Simulation summary

CH3C(CH3)NH adsorbed on the N/Ti-terminated TiN(100) surface | rev-vdW-DF2 | nearest-neighbour N_ads–Ti_surf distance: 2.23 angstrom | internal C-C bond length of the adsorbate: 1.50 angstrom | C–N bond length in the adsorbate: 1.29 angstrom
ZrCp(NMe2)3 adsorbed on bare rutile TiO2(110), adsorbed as the whole molecule, 0.87 per square nanometre | r2SCAN+rVV10 (remark: at best metastable, as a reacted form is lower in r2SCAN+rVV10) | shortest interfacial N-Ti bond, adsorbate N to substrate Ti: 2.16 angstrom | largest change in Zr-N bond length on adsorption: 0.302 angstrom | largest change in Zr-C bond length on adsorption: -0.074 angstrom | largest change in C-N bond length on adsorption: 0.034 angstrom
pyrrole adsorbed on bare C54-TiSi2(001), adsorbed as the whole molecule, 0.64 per square nanometre | r2SCAN+rVV10 (remark: the thin slab distorts; the surface is metastable, as it has a lower form) | shortest interfacial N-Ti bond, adsorbate N to substrate Ti: 2.24 angstrom | shortest interfacial C-Si bond, adsorbate C to substrate Si: 1.96 angstrom | largest Δr(C–C) upon adsorption: 0.153 angstrom | largest change in C-N bond length on adsorption: 0.143 angstrom | largest change in C-H bond length on adsorption: 0.026 angstrom
N2O on an otherwise clean Ti(0001) surface, adsorbed as the whole molecule, 0.84 per square nanometre | rev-vdW-DF2 (remark: the program warned about an electronic state; at best metastable, as a reacted form is lower in r2SCAN+rVV10) | shortest interfacial N-Ti bond, adsorbate N to substrate Ti: 1.95 angstrom
SiH2N(CH3)2(ads) on TiSi(210) (Si-term., b < c < a) | rev-vdW-DF2 | nearest-neighbour N_ads–Ti_surf distance: 2.28 angstrom | shortest adsorbate-surface Si-Si bond length: 2.32 angstrom | nearest-neighbour Si_ads–Ti_surf distance: 2.67 angstrom | nearest-neighbour H_ads–Ti_surf distance: 1.98 angstrom | C–N bond length in the adsorbate: 1.48 angstrom | N–Si bond length in the adsorbate: 1.81 angstrom